First-principles data

Compound; Space group; Method; Atomic volume [A^3/atom]
RaHfSe3; C2/m; r²SCAN+rVV10; 29
FeRuIrSi; F-43m; r²SCAN; 13
tetragonal Y₂ScP₃; I4/mmm; r²SCAN; 22
hexagonal Mg₃Ir₂PdIn₃; P6̄2m; r²SCAN; 18
trigonal Y₃SbSe₂; P3̄m1; r²SCAN+rVV10; 26
tetragonal Tl₄AgF₁₂; I4/mmm; r²SCAN; 18
MnRh2Zn; Fm-3m; r²SCAN; 14
orthorhombic ordered Zr₀.₂₅Ti₀.₇₅Ru; Pmmm; r²SCAN; 15